| Formula | Symmetry | Theory | Remark | Mean atomic volume [A^3/atom] |
|---|---|---|---|---|
| Ni2SbW | Fm-3m | AM05 | doubtful | 13.8 |